Simulation summary

NaCdSb (space group Pnma) was studied in r2SCAN+rVV10, where its highest hole effective mass in any crystal direction equals 0.75 m_e, its splitting between the top two valence bands at the VBM equals 0.04 eV, its minimum CB to CB+1 separation ΔE_min around the CBM equals 0.13 eV, its minimum splitting between the top two valence bands near the VBM equals 0.00 eV, its max(⟨me*⟩, ⟨mh*⟩) equals 0.49 m_e and its contrast between electron and hole directions equals 25.9.
Within r2SCAN, AlGe2Y5 (space group Ama2, orthorhombic) is found to have a magnetic moment per atom of 0.00 Bohr magnetons per atom.
Pd2B (space group Pnnm) was studied in r2SCAN, where its magnetic moment per atom equals 0.00 Bohr magnetons per atom.
Within r2SCAN, Ti6Re (space group R-3) is found to have a highest magnetic moment on any atom of 0.41 Bohr magnetons, a Js of 0.00 T, a spin polarization ratio at the Fermi energy (absolute value) of 0.0 % and an energy by which FM order is favored over the best competing order of -10 meV per magnetic atom.